Si(111), with one OH on each top Si atom, after replacing 5.2 OH per nm² by F, 1.15 nm² cell
functional: RPBE//r²SCAN+rVV10
remark: r2SCAN+rVV10 missed its lab check on level shifts
shift of the vacuum level from the unmodified surface (against the potential deep in the slab): 1.28 eV

initially bare monoclinic WO3(001), after adsorbing 3.7 HCl per nm², 1.08 nm² cell
functional: RPBE//r²SCAN+rVV10
shift of the vacuum level from the unmodified surface (against the potential deep in the slab): 0.49 eV

initially bare rutile TiO2(110), after adsorbing 5.2 HBr per nm², 1.15 nm² cell
functional: HSE06//r²SCAN+rVV10
remark: a rebuilt layer, which a real surface needn't reach; sensitive to the slab's thickness
shift of the vacuum level from the unmodified surface (against the potential deep in the slab): 0.62 eV

Ge(110), with one H on each top Ge atom, after adsorbing 2.9 HCl per nm², 1.36 nm² cell
functional: HSE06//r²SCAN+rVV10
remark: a rebuilt layer, which a real surface needn't reach; r2SCAN+rVV10 missed its lab check on level shifts
shift of the vacuum level from the unmodified surface (against the potential deep in the slab): 0.77 eV